Calculated properties

Σ3 (111) symmetric tilt grain boundary about the [1-10] axis in CsCl-type NiAl, with an interstitial F, solute coverage of 1.76 nm⁻² by GGA-PBEsol (remark: not checked against measurements) => minimum E_seg with respect to an equivalent bulk NiAl site (negative if bound) -1.48 eV